First-principles data

α-cristobalite SiO₂(101) slab with 4.9 single Si–OH groups per square nanometer of surface, reaction Ge-O-H* + SiCl4 → Ge-O-SiCl3* + HCl (next cycle's ligand exchange; following O-H* + GeCl4 → O-GeCl3* + HCl and then O-GeCl3* + H2O → O-GeCl2(OH)* + HCl and then O-GeCl2(OH)* + H2O → O-GeCl(OH)2* + HCl and then O-GeCl(OH)2* + H2O → O-Ge(OH)3* + HCl; the grafted Ge is bonded to one O of the surface), calculated in a cell of 1.63 square nanometers by transition-state theory on HSE06-D3(BJ)//r2SCAN+rVV10 (remark: r2SCAN+rVV10 missed its lab check on barriers; a lower path may exist) -> log10 of the rate constant of crossing the barrier in s⁻¹ (from the adsorbed state, 300 °C) 5.0, log10 of the rate constant of crossing the barrier in s⁻¹ (from the adsorbed state, 400 °C) 6.0